Computed values

rhombohedral Bi2Ag3K2Fr in No. 166 by r²SCAN+rVV10 => energy separation between the two highest valence bands 0.00 eV